Calculated properties

Compound	Space group	Functional	Remark	Result
CaLaCo4B4	P4/mmm	r2SCAN	-	formation energy -0.39 eV/atom
LaAuO3	Pnma, orthorhombic	r2SCAN	-	density 8.61 g/cm³; cohesive energy 5.17 eV/atom
HfNI	Cmcm	r²SCAN+D4	-	static dielectric constant 13.4
FrUTaO6	P4122, tetragonal	r2SCAN	-	magnetic moment 0.00 μB/atom
LiNbWO6	P3, trigonal	PBEsol	-	magnetic moment 0.00 μB/atom
CaMg2GaN3	P63/mmc, hexagonal	r²SCAN, of the electrons alone, at long wavelengths	-	refractive index 2.562; birefringence 0.449
alpha-Mg3Sb2	-	HSE06	-	calculated least direct gap 1.82 eV
NaAgNb2O6	R3	at 0 K, r²SCAN	-	largest clamped Pockels coefficient r 37.85 pm/V; largest clamped n³r 462.8 pm/V; clamped n³r over the permittivity along the field in the best direction 12.16 pm/V
KCu2S2	I4/mmm	r2SCAN	-	lowest plasma frequency of any direction 1.35 eV; highest plasma frequency of any direction 2.99 eV; root-mean-square Fermi velocity 2.84 10⁵ m/s; resistivity times mean free path 21.9 10⁻¹⁶ Ω m²; resistivity times mean free path, along the best axis 16.1 10⁻¹⁶ Ω m²; resistivity times mean free path, along the worst axis 78.1 10⁻¹⁶ Ω m²
Pb3MgZnTe5	R3m, rhombohedral	r²SCAN with spin-orbit coupling	-	linear coefficient of the valence edge's spin splitting in r2SCAN 2.39 eV Å; valley splitting of the valence edge in r2SCAN 0.000 meV
HgAs2O6	P-31m, trigonal	r2SCAN	without LO-TO splitting	highest zone-center phonon 731 cm-1
K2TcCl6	Fm-3m	r²SCAN+rVV10	-	volume 25.4 Å³/atom